Formula  Symmetry  System  Theory  Result
simple cubic BaBiO3  -  P = 2 GPa  HSE12s  DOS near EF (about ±0.2 eV) 0.118 states/eV per atom
As4BGa2In  R3m  -  r2SCAN  DOS near EF (about ±0.2 eV) 0.031 states/eV per atom
Pt2S2Se4Sn  P3m1  -  vdW-DF  DOS near EF (about ±0.2 eV) 0.091 states/eV per atom
iron aluminum germanide (Fe5Al4Ge)  P4/mmm  -  LDA+SOC  DOS near EF (about ±0.2 eV) 1.056 states/eV per atom; maximum spin magnetic moment on a single atom 0.700 μ_B; maximum magnitude of the site-projected orbital moment 0.038 μ_B
Y2Al3  Cmcm  on the lattice of Y2Ga3  HSE06  DOS near EF (about ±0.2 eV) 0.488 states/eV per atom
zirconium sulfide (Zr5S4)  I4/m  +1.5% equibiaxial strain in (001)  r2SCAN  DOS near EF (about ±0.2 eV) 0.706 states/eV per atom; strain energy 3.991 meV atom⁻¹; average of the two in-plane principal stresses (tension taken as positive) 2.020 GPa
chromium cobalt nickel nitride (CrCo2NiN)  P4/mmm  -  r2SCAN  DOS near EF (about ±0.2 eV) 0.757 states/eV per atom; spin polarization P close to the Fermi level -12.79 %; maximum spin magnetic moment on a single atom 2.331 μ_B
Nb6MnMg  Pm-3  -2.4% uniaxial strain along [111], other dimensions held  HSE06  DOS near EF (about ±0.2 eV) 0.415 states/eV per atom; strain energy 4.880 meV atom⁻¹; applied uniaxial stress (σ > 0 for tension) -3.966 GPa
platinum germanide (Pt2Ge3)  P63/mmc  cell parameters taken from Pt2Si3  PBEsol  DOS near EF (about ±0.2 eV) 0.319 states/eV per atom
Pd-Cu compound Pd6Cu  R-3  -  vdW-DF3-opt1  DOS near EF (about ±0.2 eV) 1.825 states/eV per atom
nickel silicide (Ni5Si)  P-62m  -  PBEsol  DOS near EF (about ±0.2 eV) 1.236 states/eV per atom
Ta-Au compound TaAu3  Fm-3m  -  r2SCAN  DOS near EF (about ±0.2 eV) 0.399 states/eV per atom; Fermi velocity averaged over the Fermi surface 6.193 10⁵ m/s
barium niobium oxide (BaNbO3)  Pm-3m  P = 12 GPa  BLYP  DOS near EF (about ±0.2 eV) 0.234 states/eV per atom
Ta-Pt-Pd compound Ta4Pt5Pd  P4/mmm  +4.5% [100] uniaxial strain, lateral dimensions fixed  MS-PBEl  DOS near EF (about ±0.2 eV) 0.732 states/eV per atom
Nb-Ni-Bi compound Nb6NiBi2  P-62m  cell parameters taken from Mn6NiBi2  HISS  DOS near EF (about ±0.2 eV) 0.561 states/eV per atom
Ta3ZrW2C3  P3m1  -  r2SCAN  DOS near EF (about ±0.2 eV) 0.464 states/eV per atom